Relaxed structures from a DFT study of Hf(NMe2)4 adsorbed on AlN(10-10), with one F on each top Al and one H on each top N

They can include metastable forms and reference structures, such as a clean host or a free molecule. Learned potentials proposed many of the starting structures, and made any amorphous part.

A slab (Al48C8F12H36HfN52), relaxed in r2SCAN+rVV10 with the first 60 atoms held:
157
Lattice="10.556 0 0 -4.6852 8.7729 0 0 0 36" pbc="T T F"
F 1.662 0.183 5
F 4.399 1.645 5
F 7.137 3.107 5
F -0.681 4.57 5
F 2.057 6.031 5
F 4.794 7.494 5
H 8.136 1.237 5.637
H 0.318 2.699 5.636
H 3.056 4.161 5.636
H 5.794 5.623 5.637
H -2.025 7.085 5.637
H 0.713 8.548 5.637
Al 1.38 0.71 6.552
N 8.307 0.917 6.597
Al 4.118 2.172 6.552
N 0.489 2.379 6.597
Al 6.856 3.635 6.552
N 3.227 3.841 6.597
Al -0.963 5.097 6.552
N 5.964 5.304 6.597
Al 1.775 6.559 6.552
N -1.854 6.766 6.597
Al 4.513 8.021 6.552
N 0.884 8.228 6.597
Al 6.636 0.751 7.45
Al -1.182 2.213 7.45
Al 1.556 3.675 7.45
Al 4.294 5.137 7.45
Al -3.524 6.599 7.45
Al -0.787 8.061 7.45
N 3.015 0.944 7.467
N 5.753 2.406 7.467
N -2.066 3.868 7.467
N 0.672 5.33 7.467
N 3.41 6.792 7.467
N -4.408 8.254 7.467
Al 0 0 9.25
N 6.924 0.213 9.236
Al 2.738 1.462 9.25
N -0.894 1.675 9.236
Al 5.476 2.924 9.25
N 1.843 3.137 9.236
Al -2.342 4.386 9.25
N 4.581 4.599 9.236
Al 0.395 5.848 9.25
N -3.237 6.062 9.236
Al 3.133 7.311 9.25
N -0.499 7.524 9.236
Al 5.278 0.001 10.14
Al 8.015 1.463 10.14
Al 0.197 2.925 10.14
Al 2.935 4.387 10.14
Al 5.673 5.849 10.14
Al -2.146 7.311 10.14
N 1.646 0.213 10.15
N 4.383 1.675 10.15
N 7.121 3.137 10.151
N -0.697 4.6 10.151
N 2.041 6.062 10.15
N 4.779 7.524 10.15
Al 1.375 0.73 11.934
N 8.288 0.939 11.925
Al 4.112 2.194 11.935
N 0.477 2.409 11.93
Al 6.841 3.661 11.938
N 3.219 3.871 11.928
Al -0.975 5.123 11.938
N 5.958 5.338 11.945
Al 1.756 6.586 11.934
N -1.869 6.791 11.942
Al 4.501 8.036 11.932
N 0.851 8.251 11.941
Al 6.634 0.733 12.815
N 3.028 0.94 12.819
Al 9.377 2.197 12.813
N 5.752 2.415 12.85
Al 1.57 3.672 12.819
N 8.482 3.873 12.83
Al 4.311 5.116 12.832
N 0.669 5.347 12.84
N 3.407 6.784 12.83
N 6.153 8.241 12.813
Al -3.494 6.58 12.87
Al -0.795 8.026 12.884
Al 10.548 0.003 14.575
N 6.903 0.205 14.59
Al 2.757 1.482 14.584
N 9.66 1.642 14.583
Al 5.488 2.946 14.646
N 1.885 3.136 14.587
Al -2.344 4.41 14.619
N 4.591 4.6 14.636
Al 0.345 5.883 14.631
Al 3.102 7.328 14.599
N -3.226 6.08 14.694
N -0.573 7.525 14.711
N 1.643 0.254 15.403
Al 0.24 2.862 15.445
N -0.641 4.484 15.365
N 4.776 7.49 15.428
Al 8.023 1.433 15.476
N 4.405 1.657 15.481
N 7.16 3.109 15.481
Al 2.935 4.375 15.516
Al 5.674 5.844 15.511
N 2.037 6.04 15.47
Al 0.592 8.753 15.517
Al -2.261 7.322 15.857
H 1.415 0.646 16.319
H -0.777 4.739 16.343
H 4.229 1.968 16.441
H 1.885 6.359 16.433
H 4.602 7.855 16.369
H 7.153 3.371 16.491
F 8.279 0.809 17.005
F -1.461 6.188 17.031
F 0.512 2.487 17.055
F 3.243 3.932 17.101
F 0.914 8.293 17.097
F 6.02 5.487 17.15
H 0.009 0.398 17.596
N -3.096 7.716 17.814
H 2.46 0.902 18.011
H 5.41 3.466 18.085
H 5.36 7.537 18.079
H 6.289 1.916 18.169
C -4.405 8.28 18.171
H -1.068 8.329 18.161
H 0.316 6.535 18.449
C -2.088 8.646 18.383
N 7.476 3.635 18.544
C 6.202 2.924 18.604
Hf -2.788 5.706 18.829
H 8.47 1.798 18.902
H -1.078 3.224 19.132
H -4.406 8.599 19.219
C 8.471 2.827 19.267
H 0.937 5.183 19.42
C 0.306 6.086 19.439
H 4.853 5.13 19.462
H -2.182 8.711 19.474
H 5.87 2.779 19.644
N -1.043 5.771 19.868
H 0.785 6.799 20.125
H 8.254 2.793 20.347
C 5.086 5.76 20.322
H 4.441 6.652 20.267
N 6.49 6.128 20.352
C -1.004 5.225 21.217
H 4.796 5.208 21.227
H -0.37 4.328 21.262
H 6.143 7.919 21.428
C 6.762 7.009 21.469
H -2.747 7.314 21.48
H -2.001 4.946 21.561
H -0.589 5.955 21.926
H 6.541 6.517 22.428

A slab (Al48C8F12H36HfN52), relaxed in r2SCAN+rVV10 with the first 60 atoms held:
157
Lattice="10.556 0 0 -4.6852 8.7729 0 0 0 36" pbc="T T F"
F 1.662 0.183 5
F 4.399 1.645 5
F 7.137 3.107 5
F -0.681 4.57 5
F 2.057 6.031 5
F 4.794 7.494 5
H 8.136 1.237 5.637
H 0.318 2.699 5.636
H 3.056 4.161 5.636
H 5.794 5.623 5.637
H -2.025 7.085 5.637
H 0.713 8.548 5.637
Al 1.38 0.71 6.552
N 8.307 0.917 6.597
Al 4.118 2.172 6.552
N 0.489 2.379 6.597
Al 6.856 3.635 6.552
N 3.227 3.841 6.597
Al -0.963 5.097 6.552
N 5.964 5.304 6.597
Al 1.775 6.559 6.552
N -1.854 6.766 6.597
Al 4.513 8.021 6.552
N 0.884 8.228 6.597
Al 6.636 0.751 7.45
Al -1.182 2.213 7.45
Al 1.556 3.675 7.45
Al 4.294 5.137 7.45
Al -3.524 6.599 7.45
Al -0.787 8.061 7.45
N 3.015 0.944 7.467
N 5.753 2.406 7.467
N -2.066 3.868 7.467
N 0.672 5.33 7.467
N 3.41 6.792 7.467
N -4.408 8.254 7.467
Al 0 0 9.25
N 6.924 0.213 9.236
Al 2.738 1.462 9.25
N -0.894 1.675 9.236
Al 5.476 2.924 9.25
N 1.843 3.137 9.236
Al -2.342 4.386 9.25
N 4.581 4.599 9.236
Al 0.395 5.848 9.25
N -3.237 6.062 9.236
Al 3.133 7.311 9.25
N -0.499 7.524 9.236
Al 5.278 0.001 10.14
Al 8.015 1.463 10.14
Al 0.197 2.925 10.14
Al 2.935 4.387 10.14
Al 5.673 5.849 10.14
Al -2.146 7.311 10.14
N 1.646 0.213 10.15
N 4.383 1.675 10.15
N 7.121 3.137 10.151
N -0.697 4.6 10.151
N 2.041 6.062 10.15
N 4.779 7.524 10.15
Al 1.368 0.732 11.944
N 8.295 0.943 11.93
Al 4.104 2.192 11.943
N 0.474 2.406 11.931
Al 6.842 3.655 11.937
N 3.211 3.866 11.93
Al -0.974 5.118 11.938
N 5.95 5.332 11.928
Al 1.766 6.582 11.936
N -1.869 6.793 11.931
Al 4.505 8.043 11.943
N 0.868 8.255 11.928
Al 6.647 0.731 12.825
Al -1.169 2.189 12.832
N 5.752 2.404 12.84
Al 1.569 3.651 12.832
N 8.488 3.863 12.832
Al 4.304 5.117 12.825
N 0.678 5.33 12.831
Al -3.517 6.585 12.829
N 3.412 6.792 12.84
Al -0.778 8.048 12.829
N 3.009 0.946 12.855
N -4.407 8.26 12.855
N 6.93 0.211 14.604
N -0.88 1.672 14.626
Al 5.466 2.94 14.626
N 1.838 3.124 14.626
Al 8.189 4.413 14.606
N 4.579 4.593 14.604
Al 0.387 5.884 14.605
N 7.308 6.067 14.611
Al 3.126 7.328 14.626
N -0.498 7.536 14.611
Al 0.006 0.012 14.655
Al 2.725 1.464 14.655
N -0.695 4.596 15.412
N 1.661 0.186 15.541
Al 8.03 1.438 15.522
N 4.407 1.644 15.484
Al 0.187 2.945 15.496
N 7.142 3.106 15.467
Al 2.948 4.361 15.521
Al 5.677 5.82 15.525
N 2.055 6.027 15.466
Al -2.13 7.284 15.534
N 4.791 7.487 15.484
Al 0.615 8.753 15.526
H 4.237 1.965 16.444
H 6.985 3.429 16.43
H -0.863 4.912 16.373
H 1.874 6.337 16.43
H 4.619 7.807 16.444
H 1.509 0.471 16.543
F -1.775 6.615 17.026
F 8.329 0.864 17.056
F 3.261 3.792 17.055
F 5.943 5.25 17.069
F 0.94 8.214 17.069
F 0.302 2.73 17.164
H 3.356 0.057 17.793
H -3.869 7.484 17.789
H 7.447 2.975 18.323
H -1.724 4.1 18.278
H 0.291 5.188 18.293
H 1.998 5.708 18.317
N 1.448 0.585 18.623
C 2.892 0.467 18.703
C -3.948 8.096 18.7
H 3.341 1.453 18.877
C 8.244 3.443 18.929
C 1.173 5.304 18.933
H 5.539 8.277 18.875
Hf 0.549 2.279 19.485
H -3.582 7.446 19.508
H -1.462 8.572 19.512
N 9.062 2.447 19.567
N 1.552 4.065 19.558
H 7.545 0.978 19.7
H 7.73 4.097 19.651
H 3.618 4.506 19.668
H 0.929 6.092 19.663
C 8.237 1.542 20.346
C 2.773 4.238 20.322
H 8.858 0.827 20.888
H 3.03 3.318 20.852
H 7.629 2.085 21.086
H 2.671 5.038 21.073
H -2.841 8.587 21.21
N 0.882 1.666 21.396
C 1.488 0.496 21.981
H -0.046 3.464 21.99
C 0.417 2.575 22.429
H 2.345 0.759 22.621
H -3.908 8.716 22.615
H -0.332 2.099 23.08
H 1.244 2.913 23.072

A slab (Al48C8F12H36HfN52), relaxed in r2SCAN+rVV10 with the first 60 atoms held:
157
Lattice="10.556 0 0 -4.6852 8.7729 0 0 0 36" pbc="T T F"
F 1.662 0.183 5
F 4.399 1.645 5
F 7.137 3.107 5
F -0.681 4.57 5
F 2.057 6.031 5
F 4.794 7.494 5
H 8.136 1.237 5.637
H 0.318 2.699 5.636
H 3.056 4.161 5.636
H 5.794 5.623 5.637
H -2.025 7.085 5.637
H 0.713 8.548 5.637
Al 1.38 0.71 6.552
N 8.307 0.917 6.597
Al 4.118 2.172 6.552
N 0.489 2.379 6.597
Al 6.856 3.635 6.552
N 3.227 3.841 6.597
Al -0.963 5.097 6.552
N 5.964 5.304 6.597
Al 1.775 6.559 6.552
N -1.854 6.766 6.597
Al 4.513 8.021 6.552
N 0.884 8.228 6.597
Al 6.636 0.751 7.45
Al -1.182 2.213 7.45
Al 1.556 3.675 7.45
Al 4.294 5.137 7.45
Al -3.524 6.599 7.45
Al -0.787 8.061 7.45
N 3.015 0.944 7.467
N 5.753 2.406 7.467
N -2.066 3.868 7.467
N 0.672 5.33 7.467
N 3.41 6.792 7.467
N -4.408 8.254 7.467
Al 0 0 9.25
N 6.924 0.213 9.236
Al 2.738 1.462 9.25
N -0.894 1.675 9.236
Al 5.476 2.924 9.25
N 1.843 3.137 9.236
Al -2.342 4.386 9.25
N 4.581 4.599 9.236
Al 0.395 5.848 9.25
N -3.237 6.062 9.236
Al 3.133 7.311 9.25
N -0.499 7.524 9.236
Al 5.278 0.001 10.14
Al 8.015 1.463 10.14
Al 0.197 2.925 10.14
Al 2.935 4.387 10.14
Al 5.673 5.849 10.14
Al -2.146 7.311 10.14
N 1.646 0.213 10.15
N 4.383 1.675 10.15
N 7.121 3.137 10.151
N -0.697 4.6 10.151
N 2.041 6.062 10.15
N 4.779 7.524 10.15
Al 1.368 0.732 11.938
N 8.293 0.944 11.929
Al 4.107 2.195 11.939
N 0.474 2.406 11.929
Al 6.846 3.657 11.943
N 3.213 3.869 11.93
Al -0.974 5.118 11.942
N 5.949 5.329 11.929
Al 1.764 6.58 11.941
N -1.869 6.791 11.928
Al 4.501 8.042 11.94
N 0.872 8.255 11.928
Al 6.648 0.731 12.829
N 3.015 0.943 12.838
Al -1.172 2.195 12.829
N 5.753 2.407 12.845
Al 1.566 3.656 12.828
N -2.065 3.87 12.85
Al 4.304 5.118 12.831
N 0.672 5.33 12.845
Al 7.041 6.577 12.827
N 3.409 6.793 12.846
Al -0.775 8.041 12.822
N -4.409 8.253 12.841
Al -0.012 0.022 14.624
N 6.923 0.212 14.613
Al 2.727 1.484 14.621
N 9.658 1.675 14.611
Al 5.465 2.947 14.63
N 1.844 3.137 14.609
Al -2.346 4.406 14.642
N 4.581 4.601 14.616
Al 0.386 5.863 14.635
N 7.317 6.057 14.611
Al 3.121 7.329 14.632
N -0.496 7.52 14.601
N 1.661 0.184 15.465
Al 8.025 1.443 15.526
N 4.396 1.651 15.47
Al 0.21 2.901 15.524
N 7.134 3.111 15.487
Al 2.945 4.363 15.528
N -0.676 4.569 15.496
Al 5.682 5.833 15.526
N 2.055 6.032 15.486
Al -2.134 7.294 15.503
N 4.794 7.502 15.477
Al 0.596 8.756 15.511
H 1.498 0.5 16.43
H 4.219 1.95 16.437
H 4.625 7.811 16.442
H 6.977 3.424 16.452
H -0.81 4.876 16.471
H 1.892 6.341 16.453
F 8.298 0.923 17.085
F 0.509 2.32 17.057
F 3.221 3.811 17.077
F 5.941 5.334 17.095
F -1.852 6.767 17.052
F 0.847 8.251 17.076
H 2.905 1.072 18.129
H 3.21 7.161 18.102
H -1.604 3.381 18.167
H -2.505 4.915 18.354
H 2.587 5.574 18.635
H -3.389 8.055 18.662
C -1.806 4.233 18.84
H 4.445 1.14 19.017
C 2.878 6.57 18.978
C 3.385 0.891 19.112
H 0.733 3.251 19.185
N -0.586 4.921 19.207
H 7.149 0.441 19.351
N -1.474 8.303 19.54
H 3.767 6.451 19.616
C -2.869 7.936 19.628
H 8.244 3.798 19.718
N 1.798 7.223 19.662
H 2.922 1.614 19.801
C 0.337 4.004 19.876
H -2.985 6.88 19.91
Hf -0.163 6.798 19.954
C 2.173 8.532 20.163
H 1.203 4.546 20.28
H -3.415 8.538 20.371
H 6.023 0.218 20.709
H -0.141 3.485 20.72
H 3.015 8.468 20.869
N -0.248 6.613 21.987
H 1.721 5.911 22.198
H -2.207 7.353 22.2
C 0.834 6.106 22.805
C -1.394 6.95 22.806
H 0.561 5.172 23.32
H -1.781 6.075 23.35
H 1.118 6.83 23.584
H -1.139 7.711 23.561

A slab (Al48C8F12H36HfN52), relaxed in r2SCAN+rVV10 with the first 60 atoms held:
157
Lattice="10.556 0 0 -4.6852 8.7729 0 0 0 36" pbc="T T F"
F 1.662 0.183 5
F 4.399 1.645 5
F 7.137 3.107 5
F -0.681 4.57 5
F 2.057 6.031 5
F 4.794 7.494 5
H 8.136 1.237 5.637
H 0.318 2.699 5.636
H 3.056 4.161 5.636
H 5.794 5.623 5.637
H -2.025 7.085 5.637
H 0.713 8.548 5.637
Al 1.38 0.71 6.552
N 8.307 0.917 6.597
Al 4.118 2.172 6.552
N 0.489 2.379 6.597
Al 6.856 3.635 6.552
N 3.227 3.841 6.597
Al -0.963 5.097 6.552
N 5.964 5.304 6.597
Al 1.775 6.559 6.552
N -1.854 6.766 6.597
Al 4.513 8.021 6.552
N 0.884 8.228 6.597
Al 6.636 0.751 7.45
Al -1.182 2.213 7.45
Al 1.556 3.675 7.45
Al 4.294 5.137 7.45
Al -3.524 6.599 7.45
Al -0.787 8.061 7.45
N 3.015 0.944 7.467
N 5.753 2.406 7.467
N -2.066 3.868 7.467
N 0.672 5.33 7.467
N 3.41 6.792 7.467
N -4.408 8.254 7.467
Al 0 0 9.25
N 6.924 0.213 9.236
Al 2.738 1.462 9.25
N -0.894 1.675 9.236
Al 5.476 2.924 9.25
N 1.843 3.137 9.236
Al -2.342 4.386 9.25
N 4.581 4.599 9.236
Al 0.395 5.848 9.25
N -3.237 6.062 9.236
Al 3.133 7.311 9.25
N -0.499 7.524 9.236
Al 5.278 0.001 10.14
Al 8.015 1.463 10.14
Al 0.197 2.925 10.14
Al 2.935 4.387 10.14
Al 5.673 5.849 10.14
Al -2.146 7.311 10.14
N 1.646 0.213 10.15
N 4.383 1.675 10.15
N 7.121 3.137 10.151
N -0.697 4.6 10.151
N 2.041 6.062 10.15
N 4.779 7.524 10.15
Al 1.372 0.733 11.94
N 8.29 0.942 11.928
Al 4.107 2.195 11.946
N 0.477 2.406 11.93
Al 6.841 3.656 11.939
N 3.217 3.871 11.935
Al -0.972 5.118 11.937
N 5.949 5.331 11.932
Al 1.766 6.582 11.937
N -1.867 6.792 11.929
Al 4.501 8.041 11.941
N 0.866 8.255 11.927
Al 6.638 0.737 12.822
N 3.015 0.944 12.85
Al 9.385 2.191 12.823
Al 1.571 3.655 12.829
N 8.49 3.864 12.827
Al 4.309 5.117 12.843
N 0.677 5.332 12.834
Al -3.513 6.581 12.825
N 3.411 6.79 12.844
Al -0.779 8.043 12.83
N -4.405 8.255 12.838
N 5.75 2.416 12.857
Al -0.003 0.014 14.624
N 6.906 0.214 14.595
Al 2.732 1.473 14.642
N 9.665 1.662 14.607
N 1.856 3.131 14.614
Al 8.204 4.401 14.608
N 4.593 4.609 14.648
Al 0.384 5.872 14.614
N 7.317 6.058 14.607
Al 3.113 7.339 14.624
N -0.508 7.524 14.616
Al 5.478 2.95 14.658
N -0.672 4.555 15.413
N 1.667 0.167 15.492
Al 8.015 1.444 15.498
N 4.398 1.655 15.493
Al 0.208 2.904 15.497
N 7.154 3.124 15.488
Al 2.938 4.374 15.533
Al 5.687 5.866 15.525
N 2.048 6.042 15.477
Al -2.138 7.271 15.534
N 4.78 7.511 15.458
Al 0.598 8.759 15.523
H -0.839 4.839 16.382
H 1.868 6.347 16.441
H 4.64 7.827 16.426
H 1.486 0.418 16.473
H 4.24 1.95 16.464
H 7.118 3.415 16.487
F 8.186 0.829 17.031
F -1.732 6.486 16.986
F 0.432 2.482 17.088
F 3.212 3.899 17.106
F 0.816 8.236 17.088
F 6.025 5.605 17.156
H 10.23 0.374 17.911
H 6.306 2.12 18.038
H 5.378 3.65 18.127
H 2.033 1.076 18.186
H -0.047 4.897 18.201
C 6.174 3.066 18.591
H 0.898 6.347 18.633
H 5.045 7.569 18.573
N -3.435 7.892 18.575
N 7.411 3.826 18.692
C 5.768 8.387 18.67
H -1.455 8.617 18.673
C 2.204 0.191 18.826
H 8.669 2.106 18.77
C 0.241 5.555 19.028
Hf -2.845 5.904 19.069
C 8.41 2.983 19.367
H 10.237 0.107 19.633
H 5.807 2.758 19.583
H -1.229 3.537 19.569
H 0.849 4.932 19.702
N -0.914 6.098 19.703
H 2.143 0.59 19.855
H 8.032 2.614 20.334
H 0.168 7.65 20.646
N 6.746 5.965 20.862
C -0.513 6.819 20.893
H 6.537 3.884 21.112
H -3.691 8.054 21.115
H -1.379 7.239 21.404
C 6.352 4.811 21.647
H 0.015 6.167 21.605
C 6.51 7.167 21.637
H 5.281 4.848 21.9
H 5.44 7.304 21.855
H 6.905 4.769 22.598
H -3.527 7.118 22.607

A slab (Al48C8F12H36HfN52), relaxed in r2SCAN+rVV10 with the first 60 atoms held:
157
Lattice="10.556 0 0 -4.6852 8.7729 0 0 0 36" pbc="T T F"
F 1.662 0.183 5
F 4.399 1.645 5
F 7.137 3.107 5
F -0.681 4.57 5
F 2.057 6.031 5
F 4.794 7.494 5
H 8.136 1.237 5.637
H 0.318 2.699 5.636
H 3.056 4.161 5.636
H 5.794 5.623 5.637
H -2.025 7.085 5.637
H 0.713 8.548 5.637
Al 1.38 0.71 6.552
N 8.307 0.917 6.597
Al 4.118 2.172 6.552
N 0.489 2.379 6.597
Al 6.856 3.635 6.552
N 3.227 3.841 6.597
Al -0.963 5.097 6.552
N 5.964 5.304 6.597
Al 1.775 6.559 6.552
N -1.854 6.766 6.597
Al 4.513 8.021 6.552
N 0.884 8.228 6.597
Al 6.636 0.751 7.45
Al -1.182 2.213 7.45
Al 1.556 3.675 7.45
Al 4.294 5.137 7.45
Al -3.524 6.599 7.45
Al -0.787 8.061 7.45
N 3.015 0.944 7.467
N 5.753 2.406 7.467
N -2.066 3.868 7.467
N 0.672 5.33 7.467
N 3.41 6.792 7.467
N -4.408 8.254 7.467
Al 0 0 9.25
N 6.924 0.213 9.236
Al 2.738 1.462 9.25
N -0.894 1.675 9.236
Al 5.476 2.924 9.25
N 1.843 3.137 9.236
Al -2.342 4.386 9.25
N 4.581 4.599 9.236
Al 0.395 5.848 9.25
N -3.237 6.062 9.236
Al 3.133 7.311 9.25
N -0.499 7.524 9.236
Al 5.278 0.001 10.14
Al 8.015 1.463 10.14
Al 0.197 2.925 10.14
Al 2.935 4.387 10.14
Al 5.673 5.849 10.14
Al -2.146 7.311 10.14
N 1.646 0.213 10.15
N 4.383 1.675 10.15
N 7.121 3.137 10.151
N -0.697 4.6 10.151
N 2.041 6.062 10.15
N 4.779 7.524 10.15
Al 1.37 0.729 11.936
N 8.28 0.942 11.939
Al 4.111 2.193 11.939
N 0.475 2.405 11.925
Al 6.843 3.651 11.941
N 3.213 3.869 11.928
Al -0.975 5.122 11.938
N 5.948 5.326 11.924
Al 1.764 6.582 11.939
N -1.861 6.8 11.938
Al 4.496 8.046 11.936
N 0.875 8.256 11.938
N 3.02 0.94 12.827
Al -1.173 2.196 12.819
N 5.756 2.401 12.849
Al 1.564 3.657 12.823
N -2.065 3.87 12.835
Al 4.304 5.12 12.826
N 0.669 5.334 12.839
Al 7.036 6.58 12.813
N 3.408 6.799 12.846
Al -0.76 8.049 12.848
N 6.141 8.253 12.829
Al 6.639 0.723 12.867
Al 10.532 0.025 14.612
Al 2.724 1.478 14.604
N -0.898 1.681 14.596
Al 5.465 2.937 14.632
N 1.844 3.133 14.599
Al -2.347 4.404 14.619
N 4.589 4.595 14.604
Al 0.384 5.867 14.623
N 7.316 6.054 14.59
Al 3.118 7.335 14.633
N 6.901 0.209 14.684
N -0.475 7.535 14.658
N 1.64 0.19 15.413
N 2.06 6.018 15.446
Al -2.16 7.32 15.445
Al 8.043 1.454 15.527
N 4.374 1.665 15.469
Al 0.213 2.901 15.518
N 7.141 3.116 15.479
Al 2.953 4.351 15.501
N -0.679 4.572 15.47
Al 5.685 5.826 15.512
N 4.795 7.492 15.472
Al 0.575 8.769 15.69
H 1.623 0.468 16.411
H 4.131 1.986 16.413
H 6.975 3.455 16.434
H -0.836 4.858 16.444
H 1.943 6.257 16.433
H 4.672 7.815 16.439
F -1.922 6.735 17.008
F 8.441 0.96 17.073
F 0.478 2.442 17.089
F 3.217 3.917 17.086
F 5.978 5.294 17.065
N 0.746 8.53 17.573
H 6.408 1.698 17.741
H 2.778 7.78 17.748
F 2.773 0.463 17.808
H 1.46 6.581 18.024
C 1.764 7.625 18.139
H 0.48 0.001 18.177
C 5.612 1.103 18.2
H 4.68 1.666 18.188
H -1.326 3.872 18.323
H -2.644 5.057 18.587
H 5.417 7.319 18.646
C -1.722 4.65 19.003
Hf -1.308 7.704 19.024
C 6.103 8.108 19.006
H 5.886 0.973 19.247
H 0.877 4.325 19.2
H 1.835 7.788 19.219
N -0.744 5.698 19.264
N -3.265 7.548 19.599
H 5.532 8.715 19.727
H -1.986 4.115 19.93
C 0.429 5.083 19.862
H 1.202 5.815 20.096
H 2.894 1.434 20.16
H 6.284 5.969 20.588
N -0.518 8.598 20.673
H 0.175 4.568 20.802
C -3.586 6.804 20.801
C 3.613 1.146 20.931
H 4.398 1.92 20.956
H -2.683 6.385 21.251
H 0.755 7.193 21.574
H 6.483 7.444 21.553
H 5.982 0.103 21.731
C 0.411 8.218 21.709
H 3.091 1.175 21.898
H -0.052 8.283 22.704

The free adsorbate (C8H24HfN4), relaxed in r2SCAN+rVV10:
37
C8H24HfN4
Hf 0.028 -0.004 0.015
C 2.388 -0.015 2.172
N 1.888 -0.101 0.821
C 2.939 -0.344 -0.147
H 2.893 -0.944 2.478
H 3.116 0.801 2.287
H 1.566 0.164 2.868
H 3.678 0.47 -0.17
H 2.522 -0.433 -1.16
H 3.481 -1.279 0.059
C -1.188 -1.807 -2.205
N -0.357 -1.713 -1.024
C 0.247 -2.988 -0.695
H -2.013 -2.521 -2.065
H -1.626 -0.836 -2.45
H -0.615 -2.142 -3.083
H 0.886 -2.896 0.187
H 0.867 -3.372 -1.52
H -0.513 -3.753 -0.479
C -1.43 1.392 2.213
N -1.341 0.126 1.51
C -2.329 -0.821 1.972
H -0.686 2.101 1.832
H -1.25 1.273 3.291
H -2.419 1.859 2.094
H -2.244 -1.758 1.419
H -2.208 -1.044 3.043
H -3.353 -0.439 1.838
C 0.862 2.508 -1.713
N -0.162 1.634 -1.189
C -1.489 2.067 -1.578
H 0.731 3.544 -1.365
H 1.853 2.176 -1.395
H 0.853 2.535 -2.813
H -1.699 3.094 -1.242
H -1.625 2.047 -2.67
H -2.255 1.418 -1.138
